Computed values

At the r²SCAN+rVV10 level, a shorted capacitor of polar (Pca21) Hf0.5Zr0.5O2 (001) between O-ended IrO2(100) electrodes (8 cation planes thick, ordered alloy, rutile IrO2 strained to fit the film, abrupt single-domain model, polarization counted from cubic fluorite, with 1/2 O removed for each outermost cation at its top interface, polarized away from the top interface, at the interface that the polarization points away from) (remark: not checked against measurements; the film reconstructed here) shows an areal number density of film Hf to electrode O contacts of 5.0 per nm², a smallest interatomic separation between film-side Hf and electrode-side O of 2.10 Å, a mean contact distance between the film's hafnium and the electrode's oxygen atoms of 2.13 Å, an areal number density of film Hf to electrode Ir contacts of 7.6 per nm², a smallest interatomic separation between film-side Hf and electrode-side Ir of 2.76 Å and a mean contact distance between the film's hafnium and the electrode's iridium atoms of 3.29 Å.